Calculated properties

| formula | case | functional | remark | quadrupole coupling C_Q of ¹⁷O [MHz] | field-gradient asymmetry η |
|---|---|---|---|---|---|
| amorphous In-Zn oxide (In:Zn = 2:1) | O atom (bonded to 2 In and 2 Zn; 3.33 Å from the defect) at interstitial H (charge +1; as a hydroxyl; nearest metals Zn at 2.4 Å, In at 2.6 Å, In at 2.8 Å, In at 2.8 Å and In at 3.4 Å) | DFT (r2SCAN) | such values missed their lab check; a learned potential made the glass; includes a lasting rearrangement of the glass | 2.03 | 0.47 |